| Compound | Space group | Case | Method | Work function [eV] |
|---|---|---|---|---|
| MnCoAl2 | I4/mmm | (100) surface | r2SCAN | 4.78 |
| orthorhombic HfS4Sc2 | Cmmm | (201) face | r2SCAN | 3.53 |
| Heusler Cu2ErIn | - | (110) face | PBEsol | 3.74 |
| tetragonal CuRh3 | I4/mmm | (213) face | r2SCAN | 4.86 |
| orthorhombic Ni2P4Sr | Fddd | (133) face, spin-restricted | r2SCAN | 3.99 |
| orthorhombic Ag4Ga2La | Cmmm | (041) face | PBEsol | 4.00 |
| Lu3CO2 | C2/c | (100) surface | r2SCAN | 3.22 |
| orthorhombic N3ScTi2 | Immm | (010) face | r2SCAN | 2.45 |